Crystal	Symmetry	System	Functional	DFT-LDA atomic volume [A^3/atom]	LDA formation energy [eV atom⁻¹]	LDA max. site moment [Bohr magnetons]
MnScSi2	#55	compare: mixture	DFT-LDA	13.58	-0.735	0.00